Computed values

surface reaction Al(CH3)2(ads) + TiF4(ads) → Al(CH3)2F(ads) + TiF3(ads) on Al-terminated Al3Ti(110)
functional: rev-vdW-DF2
remark: the saddle has no imaginary mode on a rigid slab
breaking Ti-F bond distance at the TS: 3.24 Å
Al-F separation at the saddle point for the nascent bond: 1.92 Å
transition-state net Bader charge of the adsorbate: -2.03 e
ΔZPE‡ (forward): -0.02 eV

dissociation of adsorbed Ti(NH2)F into adsorbed Ti(NH2) and F on the N/Ti-terminated TiN(100) surface
functional: rev-vdW-DF2
breaking Ti-F bond distance at the TS: 2.87 Å
abs(ν_imag) at the TS, rigid slab: 25 1/cm
transition-state net Bader charge of the adsorbate: -0.01 e
ΔZPE‡ (forward): -0.06 eV

elementary step TiF4* + AlI2* → AlFI2* + TiF3* on the Al-terminated (110) surface of γ-TiAl
functional: rev-vdW-DF2
breaking Ti-F bond distance at the TS: 2.69 Å
F-Al separation at the saddle point for the nascent bond: 2.04 Å
abs(ν_imag) at the TS, rigid slab: 95 1/cm
transition-state net Bader charge of the adsorbate: -2.65 e
ΔZPE‡ (forward): -0.03 eV

TiF2* → TiF* + F* on the Si-terminated C54-TiSi2(111) surface
functional: rev-vdW-DF2
breaking Ti-F bond distance at the TS: 2.78 Å
abs(ν_imag) at the TS, rigid slab: 57 1/cm
transition-state net Bader charge of the adsorbate: -0.08 e
ΔZPE‡ (forward): -0.01 eV